Formula & Space group & Case & Theory & Remark & Result \\
\hline
AlMo$_{3}$ & Pm$\bar{3}$n & vacancy-assisted Mn migration, occupying the Mo lattice site, associated with a missing Mo atom & DFT (r2SCAN) & not checked against measurements; an upper bound; activation energies built on it missed their lab check & E$_{m}$ along [010] 3.36 eV; upper-bound activation energy for migration in three dimensions 3.41 eV; peak energy of the highest impurity–vacancy exchange step, measured from the most strongly bound impurity–vacancy pair 2.50 eV \\
Ti$_{3}$SiC$_{2}$ & P6$_{3}$/mmc & migration of the Fe interstitial & RPBE on r2SCAN geometries & not checked against measurements & migration barrier within the (001) plane 0.55 eV; upper-bound activation energy for migration in three dimensions 5.57 eV; solution energy at the highest saddle point, relative to bulk Fe 1.47 eV \\
diffusion of the interstitial H along the coincidence interface of RhAl(110) with O-terminated α-quartz SiO2(0001) & - & coincidence-site match of 10:6 surface cells, θ = 0°, SiO$_{2}$ strain 0.9%, -1.1% & RPBE & the same calculation in r2SCAN missed its lab check; an idealized interface; metastable, as the host can rebuild around the defect & E$_{m}$ along [001] 1.00 eV; E$_{m}$ along [1$\bar{1}$0] 0.92 eV; minimum migration barrier over directions, relative to the bulk value 0.59 eV; migration barrier in the easiest direction minus the bulk's, plus the segregation energy -1.24 eV \\
NbN & P$\bar{6}$m2 & vacancy-assisted Sn migration, occupying the Nb lattice site, associated with a missing Nb atom & optB86b-vdW on r2SCAN geometries & not checked against measurements; activation energies built on it missed their lab check & migration barrier within the (001) plane 3.19 eV; upper-bound activation energy for migration in three dimensions 3.36 eV; peak energy of the highest impurity–vacancy exchange step, measured from the most strongly bound impurity–vacancy pair 1.24 eV \\
TiN & Fm-3m & Ni migration by the vacancy mechanism, on Ti's site, paired with a vacancy of Ti & DFT (r2SCAN) & not checked against measurements; activation energies built on it missed their lab check & migration barrier in all three dimensions 2.88 eV; peak energy of the highest impurity–vacancy exchange step, measured from the most strongly bound impurity–vacancy pair 0.61 eV \\
diffusion of the substitutional Sn–Al-vacancy pair along the Σ3 (111)[1$\bar{1}$0] STGB of CsCl-type IrAl & - & - & RPBE & not checked against measurements & E$_{m}$ along [1$\bar{1}$0] 1.64 eV; E$_{m}$ along [11$\bar{2}$] 1.64 eV; minimum migration barrier over directions, relative to the bulk value -0.59 eV; migration barrier in the easiest direction minus the bulk's, plus the segregation energy -0.99 eV \\
MoC & P$\bar{6}$m2 & vacancy-assisted Li migration, occupying the Mo lattice site, associated with a missing Mo atom & PBEsol on r2SCAN geometries & not checked against measurements; activation energies built on it missed their lab check & migration barrier within the (001) plane 2.71 eV; upper-bound activation energy for migration in three dimensions 3.49 eV; peak energy of the highest impurity–vacancy exchange step, measured from the most strongly bound impurity–vacancy pair 0.89 eV \\
Ta2AlC & P63/mmc & V migration by the interstitial mechanism & optB86b-vdW on r2SCAN geometries & not checked against measurements & migration barrier within the (001) plane 0.88 eV; upper-bound activation energy for migration in three dimensions 5.49 eV; solution energy at the highest saddle point, relative to bulk V 3.34 eV \\
Ta4N3 & I4/mmm & Cd migration by the interstitial mechanism, vacancy-ordered rock-salt structure & DFT (r2SCAN) & not checked against measurements; the ideal crystal is unstable in this method & migration barrier within the (001) plane 3.74 eV; upper-bound activation energy for migration in three dimensions 5.13 eV; solution energy at the highest saddle point, relative to bulk Cd 12.17 eV \\
GaAs & - & migration of the Si interstitial, path: the lowest for long-range travel, charge 0 & hybrid DFT (HSE06) & - & migration barrier 0.77 eV \\
diffusion of the pair of substitutional Al and a vacancy on Si sites along the (011) twin boundary in C54 TiSi2 & - & with a the shortest axis and c the longest & DFT (r2SCAN) & not checked against measurements & E$_{m}$ along [100] 1.11 eV; E$_{m}$ along [01$\bar{1}$] 0.97 eV; minimum migration barrier over directions, relative to the bulk value 0.21 eV; migration barrier in the easiest direction minus the bulk's, plus the segregation energy -0.23 eV \\
W & Pm-3n & Ti migration by the vacancy mechanism, on W's site, paired with a vacancy of W & RPBE on r2SCAN geometries & not checked against measurements & E$_{m}$ along [100] 2.85 eV; upper-bound activation energy for migration in three dimensions 3.13 eV; peak energy of the highest impurity–vacancy exchange step, measured from the most strongly bound impurity–vacancy pair 0.73 eV; E$_{b}$(solute–vacancy), with E$_{b}$ > 0 for attraction -0.03 eV \\
diffusion of the interstitial N in bulk B20 CoSi & - & - & RPBE & the same calculation in r2SCAN missed its lab check & migration energy 0.94 eV \\
AlTi$_{2}$C & P6$_{3}$/mmc & vacancy-assisted Sb migration, occupying the Al lattice site, associated with a missing Al atom & PBEsol on r2SCAN geometries & not checked against measurements; activation energies built on it missed their lab check & migration barrier within the (001) plane 0.90 eV; peak energy of the highest impurity–vacancy exchange step, measured from the most strongly bound impurity–vacancy pair 0.82 eV \\
ZrSi2 & Cmcm & Ti migration by the interstitial mechanism, axes c < a < b & PBEsol on r2SCAN geometries & not checked against measurements & E$_{m}$ along [100] 1.75 eV; migration barrier within the (010) plane 1.86 eV; upper-bound activation energy for migration in three dimensions 4.38 eV; solution energy at the highest saddle point, relative to bulk Ti 3.54 eV \\
TaB2 & P6/mmm & Ga migration by the vacancy mechanism, on Ta's site, paired with a vacancy of Ta & PBEsol on r2SCAN geometries & not checked against measurements; activation energies built on it missed their lab check & migration barrier within the (001) plane 4.77 eV; upper-bound activation energy for migration in three dimensions 7.49 eV; peak energy of the highest impurity–vacancy exchange step, measured from the most strongly bound impurity–vacancy pair 4.77 eV \\
Ta$_{4}$N$_{5}$ & I4/m & migration of the Sb interstitial & DFT (r2SCAN) & not checked against measurements; a lower, disordered structure isn't counted; a lower resting form isn't counted; a lower path may be missing & E$_{m}$ along [001] 3.94 eV; upper-bound activation energy for migration in three dimensions 4.34 eV; solution energy at the highest saddle point, relative to bulk Sb 11.39 eV; diffusion barrier between interstitial sites, excluding paths that rest on a host atom's site 3.74 eV \\
Ru2Al3 & I4/mmm & Ca migration by the vacancy mechanism, on Ru's site, paired with a vacancy of Ru & RPBE on r2SCAN geometries & not checked against measurements; activation energies built on it missed their lab check & migration barrier within the (001) plane 3.43 eV; upper-bound activation energy for migration in three dimensions 8.56 eV; peak energy of the highest impurity–vacancy exchange step, measured from the most strongly bound impurity–vacancy pair 3.43 eV \\
AlTi$_{2}$N & P6$_{3}$/mmc & vacancy-assisted K migration, occupying the Al lattice site, associated with a missing Al atom & PBEsol on r2SCAN geometries & not checked against measurements; activation energies built on it missed their lab check & migration barrier within the (001) plane 1.09 eV; peak energy of the highest impurity–vacancy exchange step, measured from the most strongly bound impurity–vacancy pair 1.09 eV \\
Mo$_{3}$Si & Pm$\bar{3}$n & vacancy-assisted Cd migration, occupying the Mo lattice site, associated with a missing Mo atom & optB86b-vdW on r2SCAN geometries & not checked against measurements; an upper bound; activation energies built on it missed their lab check & E$_{m}$ along [010] 3.43 eV; upper-bound activation energy for migration in three dimensions 3.74 eV; peak energy of the highest impurity–vacancy exchange step, measured from the most strongly bound impurity–vacancy pair 1.98 eV \\
TaSi$_{2}$ & P6$_{2}$22 & vacancy-assisted Pd migration, occupying the Ta lattice site, associated with a missing Ta atom & PBEsol on r2SCAN geometries & not checked against measurements; an upper bound; activation energies built on it missed their lab check & migration barrier in all three dimensions 5.41 eV; peak energy of the highest impurity–vacancy exchange step, measured from the most strongly bound impurity–vacancy pair 4.72 eV \\
WN & Pm$\bar{3}$m & migration of the Os interstitial & DFT (r2SCAN) & not checked against measurements; a lower, disordered structure isn't counted; a lower resting form isn't counted; a lower path may be missing & migration barrier in all three dimensions 4.96 eV; solution energy at the highest saddle point, relative to bulk Os 7.45 eV; diffusion barrier between interstitial sites, excluding paths that rest on a host atom's site 7.47 eV \\
WC & P-6m2 & Hf migration by the vacancy mechanism, on W's site, paired with a vacancy of W & RPBE on r2SCAN geometries & not checked against measurements; activation energies built on it missed their lab check & migration barrier within the (001) plane 3.79 eV; upper-bound activation energy for migration in three dimensions 3.86 eV; peak energy of the highest impurity–vacancy exchange step, measured from the most strongly bound impurity–vacancy pair 2.13 eV \\
hcp Co & P6$_{3}$/mmc & diffusion of Co-site Pt via Co vacancies, path: the lowest for long-range travel & RPBE & - & migration barrier 1.06 eV \\
NiSi$_{2}$ & Fm$\bar{3}$m & migration of the Mo interstitial & DFT (r2SCAN) & not checked against measurements; a lower path may be missing & migration barrier in all three dimensions 5.46 eV; solution energy at the highest saddle point, relative to bulk Mo 5.78 eV \\
AlOs & Pm$\bar{3}$m & Al vacancy diffusion, native-atom diffusion, not impurity diffusion & PBEsol on r2SCAN geometries & not checked against measurements; activation energies built on it missed their lab check & migration barrier in all three dimensions 3.78 eV \\
Ti$_{2}$N & P4$_{2}$/mnm & vacancy-assisted Re migration, occupying the Ti lattice site, associated with a missing Ti atom & optB86b-vdW on r2SCAN geometries & not checked against measurements; activation energies built on it missed their lab check & migration barrier in all three dimensions 3.50 eV; peak energy of the highest impurity–vacancy exchange step, measured from the most strongly bound impurity–vacancy pair 3.50 eV \\
diffusion of the pair of substitutional In and a vacancy on Al sites along the Σ5 (310)[001] symmetric tilt grain boundary in L12 Al3Sc & - & - & DFT (r2SCAN) & not checked against measurements & E$_{m}$ along [001] 1.38 eV; E$_{m}$ along [1$\bar{3}$0] 2.28 eV; minimum migration barrier over directions, relative to the bulk value 0.23 eV; migration barrier in the easiest direction minus the bulk's, plus the segregation energy -1.10 eV \\
TiB2 & P6/mmm & La migration by the vacancy mechanism, on Ti's site, paired with a vacancy of Ti & RPBE on r2SCAN geometries & not checked against measurements; activation energies built on it missed their lab check & migration barrier within the (001) plane 5.52 eV; upper-bound activation energy for migration in three dimensions 7.84 eV; peak energy of the highest impurity–vacancy exchange step, measured from the most strongly bound impurity–vacancy pair 2.38 eV \\
zinc-blende GaSb & F-43m & Na migration by the interstitial mechanism, path: the lowest for long-range travel, charge +1 & DFT (r2SCAN) & not checked against measurements & migration barrier 0.93 eV; migration volume ΔV$_{m}$ = ∂E$_{m}$/∂P 6.3 Å³; strain derivative of the migration barrier for biaxial strain in the (001) plane (tensile positive) -24 meV/%; (∂E$_{m}$/∂ε)_min over orientations, uniaxial stress along [110], tension positive -33 meV/%; maximum strain derivative of the migration barrier over orientations, uniaxial stress along [110] (tensile strain positive) 10 meV/% \\
ScAl & Pm-3m & Bi migration by the vacancy mechanism, on Al's site, paired with a vacancy of Al & PBEsol on r2SCAN geometries & not checked against measurements; the whole cell distorts, so it may depend on the cell's size; an upper bound; activation energies built on it missed their lab check & migration barrier in all three dimensions 2.53 eV; peak energy of the highest impurity–vacancy exchange step, measured from the most strongly bound impurity–vacancy pair 1.88 eV \\
TaC & Fm$\bar{3}$m & vacancy-assisted K migration, occupying the Ta lattice site, associated with a missing Ta atom & RPBE on r2SCAN geometries & not checked against measurements; activation energies built on it missed their lab check & migration barrier in all three dimensions 5.05 eV; peak energy of the highest impurity–vacancy exchange step, measured from the most strongly bound impurity–vacancy pair 2.86 eV \\